First-principles data

[band alignment (HSE06, as a correction to r2SCAN+rVV10)] BiICl2 (P-1, #2), (001) slab, against: InP: barrier for electrons from InP by HSE06 = 0.15 eV, barrier for holes from InP by HSE06 = 1.86 eV, limiting barrier from InP by HSE06 = 0.15 eV